When AgZn2InPo4 [I-42m] is calculated with HSE06 (remark: without spin-orbit coupling), the theoretical bandgap energy is 0.12 eV.
When SrCa2O3 [P-3m1] is calculated with r2SCAN (on a learned potential's structures, which DFT didn't relax again where its forces were small, with any size correction from that potential's own relaxations), the lowest energy barrier for long-range migration of interstitial Cu is 0.192 eV.